Simulation summary

| compound | space group | system | theory | result |
|---|---|---|---|---|
| ScAsO3 | #160 | - | r2SCAN | hole conductivity effective mass (directional harmonic mean) 1.859 mₑ; Hill-averaged shear modulus GH 32.53 GPa; aggregate Young's modulus Y (VRH) 87.44 GPa; C11 189.2 GPa; C12 108.7 GPa |
| Ga2SeSTe | #9 | sheared by +4.5% between the [010] and [001] axes | optB88-vdW | hole conductivity effective mass (directional harmonic mean) 0.479 mₑ |
| CdSn2ZnO4 | Imm2 | - | r²SCAN+D3(BJ) | hole conductivity effective mass (directional harmonic mean) 0.623 mₑ |
| C5H9Br4Hg2NO2 | P1 | on the lattice of C5H9Cl4Hg2NO2 | r²SCAN+rVV10 | hole conductivity effective mass (directional harmonic mean) 1.453 mₑ |